rhombohedral FeBiO$_3$ (space group R3c, no. 161) / HSE06, on the structure from r²SCAN+U / high-frequency dielectric constant ε$_∞$ 6.31
trigonal Al$_2$Fe$_3$Ge (space group P-3m1, no. 164) / r2SCAN / G-modulus 56 GPa / E-modulus 144 GPa
monoclinic NbMnLaSrO$_6$ (space group P2$_1$, no. 4) / r2SCAN / G-modulus 64 GPa / E-modulus 167 GPa
tetragonal FeCu$_2$I$_4$ (space group I-42m, no. 121) / HSE06 / calculated electronic band gap 2.50 eV
monoclinic SnTe$_5$ (space group P2/m, no. 10) / r²SCAN+U+rVV10 / D$_{calc}$ 6.51 g/cc / decomposition energy (negative if stable) 42 meV/atom / Fermi-level density of states 0.40 per eV per atom
monoclinic Al$_3$FeSr$_2$O$_8$(110) surface (space group P2$_1$, no. 4) / r²SCAN+U / surface energy per unit area 1.37 J/m²
monoclinic Cu$_3$TeS$_2$(20-1) surface (space group C2/m, no. 12) / r2SCAN / surface energy per unit area 0.29 J/m²
orthorhombic InBa (space group Cmcm, no. 63) / r2SCAN / product λ⟨ω²⟩ of EPC constant and mean square phonon frequency in r2SCAN, with any SOC correction 22 meV² / logarithmic average phonon frequency ω$_{log}$ in r2SCAN, including any spin-orbit correction 7.9 meV